1. surface-hydroxylated m-HfO₂(-111) (2.3 OH_t and 2.3 OH_br per nm²), Si atom (in CH3Cl2Si; bonded to C and 2 Cl, and to O of the surface) of reacted SiMeCl3 (split into CH3Cl2Si (on Hf and O) and Cl (on Hf)), surface concentration Γ = 0.76 nm⁻²: r²SCAN+rVV10 (remark: other products may be lower) Si–C bond length 1.83 Å, Si-Cl bond length (min) 2.08 Å, largest bond length d(Si–Cl) 2.11 Å, silicon–oxygen bond distance to the surface 1.58 Å, vertical offset Δz from the highest non-H atom of the pre-adsorption surface 1.4 Å